Task: estimate the DD-RSH-CAM result for Mg2HgZnS4 [Cm] (-3% biaxial strain in the (010) plane).
Answer: calculated energy band gap 3.07 eV

Q: What does DFT-PBEsol give for ordered AlAs0.8P0.2 [#82]?
A: The calculated energy band gap is 1.35 eV.

Task: estimate the DFT-HSE06 result for CdCuAgSiTe4 [#82] ((001) biaxial strain, ε = +1.6%).
Answer: calculated energy band gap 1.07 eV

Experimentally, In3Se4 (phase not stated) has an optical gap of 0.55 eV (approximate, self-doped n-type).
Q: What does HSE06+D3(BJ) give for In3Se4 [R-3m] (-3.6% uniaxial strain along [1-100])?
A: The calculated energy band gap is 0.00 eV.

Q: What does r2SCAN+D3(BJ) give for NbWMoS6 [P3m1] (+1.5% uniaxial strain along [11-20])?
A: The calculated energy band gap is 0.00 eV.

Task: estimate the r2SCAN+rVV10 result for 4Hb-TaS2 [#194] (+3% uniaxial strain parallel to [1-100]).
Answer: calculated energy band gap 0.00 eV

Q: What does DFT-PBEsol give for Hf3Si [#59]?
A: The calculated energy band gap is 0.00 eV.

Task: estimate the BLYP result for Ba4CdO5 [I4/m] (on the lattice of Ba4SrO5).
Answer: calculated energy band gap 2.00 eV